Calculated properties

With HSE06, we obtain for Sn2Sb2Te5 [Cm, No. 8] a heat of formation of -0.15 eV atom⁻¹.

With LDA, we obtain for InYCu4 [F-43m] a heat of formation of -0.32 eV atom⁻¹.

With HSE06, we obtain for NbInO3 [P4mm, No. 99] a heat of formation of -2.12 eV atom⁻¹.

Calculations on Ba2H3Br [P-3m1, No. 164] with r²SCAN yield a heat of formation of -1.19 eV atom⁻¹.

Calculations on Cu2ZrSc [P4mm, No. 99] with HSE06 yield a heat of formation of -0.12 eV atom⁻¹.

With HSE06, we obtain for Nb5TaN6 [P-6m2, No. 187] (remark: doubtful: it includes the strain energy of another functional's geometry) a heat of formation of -1.25 eV atom⁻¹.

Calculations on InSc4YN6 [Pmmm, No. 47] with HSE06 yield a heat of formation of -1.61 eV atom⁻¹.

With vdW-DF2, we obtain for SnCd2GeBr8 [P-1, No. 2] a heat of formation of -1.04 eV atom⁻¹.